CsCl-type nickel monoaluminide(110), 4.0 Å film by PBEsol → surface energy γ 1.89 J/m^2
ordered Sn₀.₂Si₀.₈C (#160), B_C defect (site 3 of 5), 1 in 20 by LDA (remark: doubtful) → substitutional energy 0.83 eV
SnS₂ (tin disulfide) (#122), (110) facet, 13.0 Å film by rVV10 → EA 5.27 eV [lab value: SnS2 (P-3m1): electron affinity = 4.16 eV (single crystal, 300 K, slight surface contamination, possible band bending, XPS and IPES)]
TaMoN₂ (#156), v_Mo (q = 0) defect (site 1 of 2), 32-atom cell by r2SCAN → near-Fermi-level density of states (DOS, window half-width ≈ 0.4 eV) 0.306 states/eV per atom
RbC8 (P6/mmm), (10-10) surface, 12.9 Å film by PET-OMat-S (machine-learned potential) → surface energy γ 2.43 J/m^2
BiSb₃Se₆, isolated sheet by PBEsol → mean nearest-neighbor separation 2.805 Å, vertical distance between the top and bottom atoms 6.900 Å, a-axis lattice constant 4.023 Å, b 6.982 Å, average distance between Se and its 3 nearest neighbours 2.856 Å
TaHf₅CN₅ (#156) by PBEsol (remark: doubtful) → near-Fermi-level density of states (DOS, window half-width ≈ 0.4 eV) 0.308 states/eV per atom
ordered Li₂S₀.₅Se₀.₅ (#166), Bi_S defect, 1 in 4 by PBE (remark: doubtful) → net μ_spin per cell 0.925 μ_B, maximum spin magnetic moment on a single atom 0.310 μ_B
NbWS₂Te₂ (#156), Ta_Nb defect, 25% Ta by PBE+D3(BJ) (remark: doubtful: the cells may differ in a second way, such as a distortion that only some of them made, so their differences needn't come from the stated change) → near-Fermi-level density of states (DOS, window half-width ≈ 0.4 eV) 0.427 states/eV per atom
WN (tungsten mononitride) (#186), (101̄0) facet, 7.5 Å film by WC (remark: doubtful: it includes the strain energy of another functional's geometry) → surface energy γ 1.76 J/m^2
wurtzite AlN (P63mc), O substituting for N, 25% O by LDA (remark: doubtful) → net μ_spin per cell 0.000 μ_B, maximum spin magnetic moment on a single atom 0.000 μ_B
hexagonal zinc sulfide, Liᵢ (q = 0) defect, 36-atom cell, Zn-rich by PET-OMat-S (machine-learned potential) → E_form -0.13 eV
Sc2GaN3 (Immm) by PBEsol → theoretical energy band gap 0.76 eV
Ga3PAs2 (P3m1) by PBEsol → a-axis lattice constant 3.949 Å, unit-cell edge length c 19.35 Å
PtPdSi2 (Pmn21) by rev-vdW-DF2 → mean atomic volume 15.2 Å^3/atom
NaSb₃F₁₀ (#173), v_F (q = 0) defect (site 2 of 4), 28-atom cell, from the pure elements by WC (remark: doubtful: it includes the strain energy of another functional's geometry) → E_form 4.64 eV
Zn₃SO₂ (#36) by HSE06@PBE → theoretical energy band gap 2.84 eV
ordered Sn₀.₃₇₅Si₀.₆₂₅ (#121) by LAK (remark: doubtful: it includes the strain energy of another functional's geometry) → ΔE_mix vs. I41/amd Sn and I41/amd Si 226.9 meV/atom
hcp ruthenium(101̄0) (#194), 4.7 Å film by PBE+rVV10L (remark: doubtful: it includes the strain energy of another functional's geometry) → surface energy γ 3.25 J/m^2
CV₂, thin film exposing the (101̄0) face, about 10 Å thick, with Nb for the outermost V by PBE → work function Φ 3.22 eV
Heusler ScAu₂In by r2SCAN → near-Fermi-level density of states (DOS, window half-width ≈ 0.2 eV) 0.433 states/eV per atom, mean magnitude of the group velocity on the Fermi surface 7.640 10⁵ m/s
ordered Ba₀.₅Sr₀.₅Zr₀.₅Ti₀.₅O₃ (#25) by rigid-ion Morse (force field) (remark: doubtful) → Voigt–Reuss–Hill shear modulus 95.29 GPa, Young's modulus (Voigt–Reuss–Hill average) 241.3 GPa, highest zone-center phonon frequency of the computed cell 900.9 cm^-1, Hill-averaged Poisson ratio 0.266, longitudinal sound velocity vl (polycrystalline) 7.269 km s⁻¹, transverse acoustic velocity vT in polycrystalline form 4.102 km s⁻¹
Sc₂TiSiO₇ (#8) by MACE-MPA-0+D3(BJ) (machine-learned potential) → mean atomic volume 12.4 Å^3/atom
Al₅BP₆ (#8), Hᵢ (q = 0) defect, 36-atom cell by LDA → net μ_spin per cell 1 μ_B, maximum spin magnetic moment on a single atom 0.236 μ_B